Computed values

## ordered CdS0.75Se0.25 (Pm), +4.5% shear strain between [100] and [001]
r2SCAN meta-GGA results
hole mass (harmonic mean over directions): 0.421 m_e
energy relative to the unstrained cell: 2.359 meV/atom
shear stress: 0.633 GPa

## KMoOsO6 (P312), on the lattice of KCrOsO6
HSE06 hybrid DFT results
net magnetic moment: 0.33 μB/atom